Computed values

[HSEsol] CrB-type NbB (Cmcm): DOS within ~0.2 eV of E_F = 0.196 states/eV per atom, average Fermi velocity = 6.676 10⁵ m/s